{"formula": "HfO2", "sg": "Pca21", "case": "Mg on Hf's site next to Ta on Hf's site, charge -2, spin 1/2, about C1 symmetry, nucleus: Hf with 7 O at 1.98 to 2.27 Å, 3.88 Å from the atom with the most spin", "xc": "DFT-HSE06", "remark": "hardly checked against measurements for such a metal; the electron may be partly the host's own; the isotropic part lacks core polarization", "smallest-magnitude principal value of the ¹⁷⁷Hf hyperfine tensor [MHz]": 5.57, "¹⁷⁷Hf principal hyperfine coupling constant (middle by magnitude) [MHz]": 5.66, "hafnium-177 hyperfine interaction tensor eigenvalue farthest from zero [MHz]": 7.08}
{"formula": "TaI5* + NH3* formation from Ta(NH3)I5* on the (10-11) plane of ε-TaN with a terminating N layer", "xc": "harmonic transition-state theory on r2SCAN+rVV10//rev-vdW-DF2", "remark": "the same calculation in rev-vdW-DF2 missed its lab check on barriers; the path may rise further; only an estimate, as no saddle converged; a reactant or product has no intact minimum; further bonds break past the saddle", "log₁₀ of the forward rate constant kf (s⁻¹) at 200 °C": 12.6, "log₁₀ of the forward rate constant kf (s⁻¹) at 300 °C": 12.6, "log₁₀ of the forward rate constant kf (s⁻¹) at 400 °C": 12.7}
{"formula": "elementary step SiCl3N(CH3)2* → N(CH3)2* + SiCl3* over silicon-terminated ZrSi2(021) indexed with c < a < b", "xc": "RPBE//rev-vdW-DF2", "remark": "a lower path, on which other bonds change too, may exist; only an estimate, as no saddle converged; the reactant is unbound in this method, so this means little", "ETS − EIS, with the adsorbed reactant as initial state [eV]": 1.81}
{"formula": "Mn substituting for Si at the Σ9 (221)[1-10] symmetric tilt grain boundary in fluorite CoSi2", "case": "solute concentration at the boundary of 1 atom/1.27 nm²", "xc": "RPBE", "remark": "not checked against measurements; the solute relaxes over 1 Å off that site", "segregation energy at the most stable site, relative to a substitutional site in bulk CoSi2 (negative = favorable segregation) [eV]": -0.92}
{"formula": "Cl substituting for Ni at the coincidence interface of Si-terminated NiSi2(111) with Ta-terminated WC-type TaN(0001)", "case": "substituting on the most compressed Ni site, one solute atom per 0.88 nm², matched at 7:12 surface cells, rotated by 10.9°, TaN strained by -1% and -1%", "xc": "DFT-r2SCAN", "remark": "not checked against measurements; an idealized interface, with no sites tried inside the TaN", "E_seg vs. substitutional solute in bulk NiSi2 (E_seg < 0: segregation favored) [eV]": -1.03}
{"formula": "F on N's site with added H near the interface of Si3N4 on the polar faces of GaN", "case": "3.2 Å deep in GaN, interface 1, Ga-face (0001) GaN/Si3N4", "xc": "HISS", "remark": "one site in one model; a metastable level in HSE06; its depth differs with its charge; the same calculation in HSE06 missed its lab check", "defect transition level (+3/+2) above EV of GaN [eV]": 2.79, "defect transition level (+2/+1) above EV of GaN [eV]": 0.60}
{"formula": "a-Al2O3 with F coverage of 7.2 nm⁻²", "case": "surface Al atom (bonded to F and 2 O, and to C of the adsorbate; 1.0 Å below the adsorbate-free surface's top heavy atom) beside intact adsorbed MgCp2, θ = 0.90 nm⁻²", "xc": "PBEsol ΔSCF on r2SCAN+rVV10 geometries", "remark": "its lab check passed, but had no case like this; one small patch, and a learned potential made the glass; the surface is metastable, as it has a lower form; partly dissociated, with a bond stretched by over 18%; its calibration, in a metal, may not carry over; a bond of the surface opens", "Al 2p3/2 core-level binding energy (CLBE, from the surface's pre-adsorption vacuum level, aligned to one measured peak) [eV]": 80.78}
{"formula": "an extra Fe atom in organosilicate glass (SiCOH) with CH2 as a quarter of its bridges", "case": "charge 0, mean over cells", "xc": "DFT-r2SCAN", "remark": "not checked against measurements; the glass is a bond-switching model; a lower path may be missing", "ΔE‡ for 10 Å migration from the lowest-energy site [eV]": 2.21}
{"formula": "Si", "case": "nearest-neighbor Co_i–Zn_Si pair, M_tot = 0 μ_B at q = +1, M_tot = 1 μ_B at q = 0", "xc": "HISS", "remark": "may be a broken-symmetry spin state; the spin is unsure; such values missed their lab check", "reorganization energy in charge state +1, from the optimized geometry of charge state 0 [eV]": 0.14, "dimensionless Huang–Rhys coupling constant S for the defect relaxing in charge state +1 from its charge 0 geometry": 6.6, "effective phonon energy at charge +1, +1/0 configuration coordinate [meV]": 21, "reorganization energy in charge state 0, from the optimized geometry of charge state +1 [eV]": 0.16, "dimensionless Huang–Rhys coupling constant S for the defect relaxing in charge state 0 from its charge +1 geometry": 6.8, "effective phonon energy at charge 0, +1/0 configuration coordinate [meV]": 23}
{"formula": "a-InGaZnO4 cooled at a rate of 3 × 10¹² K/s", "case": "Ga atom (bonded to 4 O; 2.70 Å from the defect) at an O vacancy (charge +2; the missing O was bonded to 2 In and 2 Zn; nearest metals Zn at 2.1 Å, In at 2.2 Å, In at 2.3 Å, Zn at 2.5 Å and Ga at 2.7 Å)", "xc": "LAK on r2SCAN geometries", "remark": "such values missed their lab check; a learned potential made the glass; includes a lasting rearrangement of the glass", "⁷¹Ga NMR quadrupolar coupling parameter C_Q [MHz]": 14.6}
{"formula": "clean wz-ZnO(10-10) surface", "case": "ordered monolayer of the phosphonic acid C11H26NO3P (R-PO(OH)2 → RPO3H* + H*, R = 11-aminoundecyl, H* on a surface anion), coverage 2.39 molecules nm⁻², 2 per surface cell", "xc": "BEEF-vdW on rev-vdW-DF2 geometries", "remark": "this kind of calculation missed its lab check; such changes were mostly too negative; protons moved, so the layer isn't quite the equation's product", "work function change upon coating (vacuum level shift, no band bending) [eV]": 0.02}
{"formula": "Ge on Si's site near the interface of HfO2/SiO2 on Si(001)", "case": "1.2 Å into the amorphous SiO2 from interface 2, the first interface of SiO2 with HfO2, at a site bonded to 4 O", "xc": "DFT-HSE06", "remark": "one site in one model", "integrated spin density in charge state -1 [μB]": 1, "nearest-neighbor distance of the Ge atom, to O, charge state -1 [Å]": 1.739, "IAO charge on the germanium atom (q = -1) [e]": 1.22, "maximum on-site spin moment from Hirshfeld partitioning, on Ge, charge state -1 [μB]": 0.44}
{"formula": "TiC", "sg": "Fm-3m", "case": "one Cl atom captured by the Ti monovacancy, V_Ti-trapped Cl, 5 Ti/6 C coordination, host C relaxed away from lattice sites, V_Ti formation counted, referenced to Cl2(g) and pure Ti", "xc": "PBEsol on rescaled r2SCAN geometries", "remark": "not checked against measurements", "energy of solution ΔE_sol (ZPE not included) [eV]": 5.26, "impurity solution energy after r2SCAN zero-point correction [eV]": 5.31}
{"formula": "clean Al(111)", "case": "surface Al atom (bonded to 11 Al, and to Zn of the adsorbate; 2.3 Å below the adsorbate-free surface's top heavy atom; one of 2 alike) beside the adsorbed product of the step ZnEt* → Zn* + Et* (earlier: ZnEt2 dissociates at its bond to Et), θ = 0.91 nm⁻²", "xc": "r2SCAN+rVV10", "remark": "the product may have lower forms", "d_min(Al–Al) [Å]": 2.79, "largest bond length d(Al–Al) [Å]": 2.87, "aluminum–zinc bond distance to the adsorbate [Å]": 2.67}
{"formula": "amorphous multicomponent oxide with In, Ga and Zn cations in a mole ratio of 3:2:1", "case": "O atom (bonded to 2 In, 1 Ga and 1 Zn at 1.85 to 2.26 Å), sample 4, generated by quenching, no defect introduced", "xc": "HSE06 on r2SCAN geometries", "remark": "such values missed their lab check; a learned potential made the glass", "¹⁷O quadrupole coupling constant (C_Q) [MHz]": -2.90}
{"formula": "surface reaction SiI3CH3(ad) → CH3(ad) + SiI3(ad) on Si-terminated MoSi2(10-11) (hexagonal phase)", "xc": "harmonic transition-state theory on RPBE//rev-vdW-DF2", "remark": "the reactant is unbound in this method, so this means little", "log₁₀ of the forward rate constant kf (s⁻¹) at 200 °C": -3.7, "log₁₀ of the forward rate constant kf (s⁻¹) at 300 °C": -0.8, "log₁₀ of the forward rate constant kf (s⁻¹) at 400 °C": 1.3}
{"formula": "Re", "sg": "P6_3/mmc", "case": "free-standing wire, 0.97 nm across and running along [2-1-10],, temperature 300 K, axial current flow, 14 atoms in the 1D unit cell", "xc": "RPBE on rescaled r2SCAN geometries", "remark": "not checked against measurements", "G_ball (ΔEF = -0.2 eV) [G₀]": 12.7, "G_ball (ΔEF = -0.1 eV) [G₀]": 13.0, "G_ball (ΔEF = +0.1 eV) [G₀]": 13.0, "G_ball (ΔEF = +0.2 eV) [G₀]": 13.1}
{"formula": "reaction Mo(PhEt)2* → Mo(PhEt)* + PhEt* on Mo(110) precovered with 9.1 CO per nm²", "case": "1.75 nm² cell, PhEt: ethylbenzene", "xc": "RPBE//rev-vdW-DF2", "remark": "the path may rise further; any barrier to entering the layer is left out; only an estimate, as no saddle converged", "energy of the activated complex relative to the reactant in the gas phase [eV]": 2.89}
{"formula": "AlN", "case": "nearest-neighbor N_i–Sc_Al pair, charge -1, Cs symmetry, local vibrational mode: the highest of 2", "xc": "HSE06 at r2SCAN's lattice", "harmonic wavenumber ν̃ [1/cm]": 1170}
{"formula": "amorphous multicomponent oxide with In, Ga and Zn cations in a mole ratio of 1:1:2", "case": "O atom (bonded to 1 In and 3 Zn; 3.30 Å from the defect) at an O vacancy holding two H (charge +2; as one H on metal and a hydroxyl; the missing O was bonded to 2 In and 2 Zn; nearest metals Zn at 1.9 Å, In at 2.2 Å, In at 2.5 Å, Zn at 2.6 Å and Ga at 3.3 Å)", "xc": "DFT-r2SCAN", "remark": "not checked against measurements; a learned potential made the glass; without the cell's charged background, about 0.2 eV higher per unit of positive charge; with the core hole its sign may differ", "ΔEB(O 1s, initial state) with respect to the pristine-film O average [eV]": 0.18, "initial-state O 1s core-level binding energy shift relative to the same atom in the defect-free structure [eV]": 0.01}
{"formula": "gaseous VCl3(NHtBu)", "case": "name: (tert-butylamido)trichlorovanadium", "xc": "ωB97M-V//ωB97X-D3(BJ)", "V 3d character of the vertically ionized orbital [%]": 76, "Cl 3p character of the vertically ionized orbital [%]": 18, "root-mean-square radius of the orbital emptied on vertical ionisation [Å]": 1.3}
{"formula": "InP", "sg": "F-43m", "case": "ordered alloy with carbon at a site fraction x = 1/8 on the phosphorus sublattice, F-43m In8P7C cell, zero net charge, (111)[11-2] shear deformation with all other strains free to relax", "xc": "DFT-PBEsol", "Cauchy shear stress at 21% shear strain [GPa]": 3.22, "Cauchy shear stress at 24.5% shear strain [GPa]": 3.46, "Cauchy shear stress at 28% shear strain [GPa]": 3.62, "Cauchy shear stress at 31.5% shear strain [GPa]": 3.66, "Cauchy shear stress at 33.2% shear strain [GPa]": 3.61, "Cauchy shear stress at 35% shear strain [GPa]": 3.47}
{"formula": "gallium zinc oxide (amorphous, 5 Ga per 1 Zn)", "case": "O atom (bonded to 2 Ga and 1 Zn; 2.78 Å from the defect) at an O vacancy (charge +2; the missing O was bonded to 2 Ga and 1 Zn; nearest metals Ga at 2.1 Å, Ga at 2.5 Å, Zn at 2.6 Å, Ga at 2.9 Å and Ga at 3.3 Å)", "xc": "DFT-r2SCAN", "remark": "such values missed their lab check; a learned potential made the glass; includes a lasting rearrangement of the glass", "¹⁷O quadrupole coupling constant (C_Q) [MHz]": 4.91, "η (EFG)": 0.17}
{"formula": "amorphous SiO2 surface with OH at an areal density of 4.1 nm⁻²", "case": "C atom (in C4H10AlO; bonded to 3 H and C; one of 2 alike) of the adsorbed product of the step O-H* + AlMe2(OiPr) → O-AlMe(OiPr)* + CH4, θ = 0.69 nm⁻²", "xc": "r2SCAN on r2SCAN+rVV10 geometries", "remark": "one small patch, and a learned potential made the glass; the surface is metastable, as it has a lower form; the product may have lower forms", "Q_Bader of C (ground state) [e]": -0.03, "atoms-in-molecules (AIM) charge on C with the core vacancy present and its charge counted [e]": -1.09, "adsorbate Bader electron gain in the core-hole state (overstates charge transfer)": 0.06, "initial-state C 1s CLS range over like atoms (max − min) [eV]": 0.25}
{"formula": "indium gallium oxide (amorphous, 1 In per 1 Ga)", "case": "O atom (bonded to 2 In and 1 Ga; 3.31 Å from the defect) at an O vacancy holding one H (charge +1; as H on metal; the missing O was bonded to 1 In and 2 Ga; nearest metals Ga at 1.9 Å, In at 2.2 Å, Ga at 2.4 Å, Ga at 2.9 Å and Ga at 3.5 Å)", "xc": "HSE06 on r2SCAN geometries", "remark": "such values missed their lab check; a learned potential made the glass", "¹⁷O quadrupole coupling constant (C_Q) [MHz]": 4.92}
{"formula": "SiBrI(ads) → SiBr(ads) + I(ads) on Si-terminated Mo5Si3(110)", "xc": "r2SCAN+rVV10//rev-vdW-DF2", "remark": "the same calculation in rev-vdW-DF2 missed its lab check", "ETS − EIS, with the adsorbed reactant as initial state [eV]": 0.32}
{"formula": "single Na adatom on a MoSe2 monolayer", "xc": "r2SCAN+rVV10", "remark": "may depend on the cell and k-mesh", "shortest distance to an Se atom at the most stable adsorption site [Å]": 2.84, "adatom z coordinate at its ground-state site, with the clean surface's topmost atom at z = 0 [Å]": 2.07, "Bader charge at the most stable site [e]": 0.89, "Hirshfeld spin moment (absolute value) of the adsorbed atom at its global-minimum adsorption site [μB]": 0.02}
{"formula": "elementary step *Si3H8 → *SiH3SiHSiH3 + *H on Si-terminated C54-TiSi2(111) in the presence of 3.7 preadsorbed N(CH3)2 per nm²", "case": "supercell area of 1.36 nm²", "xc": "optB88-vdW//rev-vdW-DF2", "remark": "the same calculation in rev-vdW-DF2 missed its lab check on clean surfaces' barriers; the surface itself rearranges; the layer rearranges into a higher form than its reference, and a lower one may exist", "reverse Ea relative to isolated adsorbed products [eV]": 0.59}
{"formula": "Sb substituting for Se in free-standing monolayer 1T-ZrSe2", "xc": "DFT-HSE06", "remark": "not checked against measurements", "q = 0 formation energy w.r.t. solid Sb and solid Se [eV]": 2.96}
{"formula": "ZrSSe on PtSe2 with the S plane at the interface (S-Zr-Se upward), sliding from AbC AcB to AbC BaC stacking", "case": "bottom-up stacking notation, uppercase anions, strained into a commensurate 1×1 cell", "xc": "rev-vdW-DF2", "remark": "not checked against measurements", "unit-cell parameter [Å]": 3.713, "Δ(V_vac,top − V_vac,bottom) [mV]": -110.0, "half the magnitude of the change in 2D out-of-plane polarization on switching [pC/m]": 0.487}
{"formula": "beta-Si3N4", "case": "nearest-neighbor V_N–B_Si pair, 3-fold Si-coordinated N site, mean distance 1.73 Å, total magnetic moment 1 μB for q = +1 and 0 μB for q = 0", "xc": "HISS", "remark": "one charge is never the lowest (negative U); this method missed its lab check", "trap level Et − Ev (+/0) [eV]": 1.32, "donor ionization energy (+/0) [eV]": 5.30}
{"formula": "4H-SiC", "sg": "P63mc", "case": "C on Si's site next to P on Si's site, 4H polytype, charge 0, spin 1/2, on the quasi-cubic site of Si and the quasi-cubic site of Si, about C1 symmetry, nucleus: Si with 4 C at 1.88 to 1.90 Å, 2.68 Å from the atom with the most spin", "xc": "DFT-HSE06", "remark": "this charge is never the stable one", "integrated spin magnetization in the atom's Voronoi volume [electrons]": 0.032, "PAW-sphere s spin population of the atom [electrons]": 0.005, "spin-up minus spin-down p occupation in the atom's PAW sphere [electrons]": 0.005, "d contribution to the site's PAW-sphere spin magnetisation [electrons]": 0.007}